Task: estimate the r²SCAN result for Mg segregated to the Σ11 (113)[1-10] symmetric tilt GB in face-centred cubic Cu (number of solute atoms per unit GB area = 1.18 nm⁻²) (remark: this method missed its lab check).
Answer: solute segregation energy from its most stable site in bulk Cu to the most favourable segregation site (negative for exothermic segregation) -0.24 eV